RbGaMo2O8 (P-3m1) by DFT (r2SCAN) → energy above the convex hull 0.0 meV per atom, cohesion energy 5.30 eV/atom, density 3.81 g/cm3
Cs2Mg3GeAs4 (C222) by r²SCAN with spin–orbit coupling → VB spin splitting 0.00 meV, coefficient α of the SOC-induced valence-band spin splitting 0.05 eV Å, conduction-band spin splitting 0.00 meV, spin-splitting coefficient α for conduction electrons 0.11 eV Å
LiGdPtSn (F-43m) by DFT (r2SCAN) → mean Li Bader volume 3.6 Å³, mean Gd Bader volume 17.8 Å³, mean Pt Bader volume 28.3 Å³, mean Sn Bader volume 26.9 Å³
Th6Mn23 (Fm-3m) by DFT (r2SCAN) → real part ε1 of the complex permittivity for 633 nm light -5.2, ε2 at 633 nm 24